PBEsol ΔSCF on r2SCAN geometries gives Hg_Cd in cubic cadmium telluride (charge 0, atom: Te with 3 Cd at 2.84 Å and 1 Hg at 2.85 Å, 2.8 Å from the defect) (remark: such values missed their lab check, which had only other elements) a Te 3d core-level binding energy shift from the defect-free crystal of 0.00 eV.
r2SCAN ΔSCF predicts that the Te_Si–Te_Si center in diamond cubic silicon (charge +2, atom: Te with 3 Si at 2.58 Å, part of the defect) (remark: such values missed their lab check, which had only other elements; one k-point can split like atoms by about 0.3 eV) has a Te 3d binding energy minus that of tellurium substituting for silicon in charge state +2 of -0.79 eV, a Te 3d BE shift due to initial-state effects, relative to the Te-on-Si defect at q = +2 of -0.90 eV and a core-hole screening contribution to the Te 3d binding-energy shift with respect to substitutional Te_Si with charge +2 of 0.11 eV.
r2SCAN ΔSCF predicts that the Te_As–N_As center in zinc-blende gallium arsenide (charge +1, atom: Te with 4 Ga at 2.67 to 2.74 Å, part of the defect) (remark: such values missed their lab check, which had only other elements; one k-point can split like atoms by about 0.3 eV) has a Te 3d binding energy minus that of tellurium substituting for arsenic in charge state +1 of -0.05 eV, a Te 3d BE shift due to initial-state effects, relative to the Te-on-As defect at q = +1 of -0.04 eV and a core-hole screening contribution to the Te 3d binding-energy shift with respect to substitutional Te_As with charge +1 of -0.01 eV.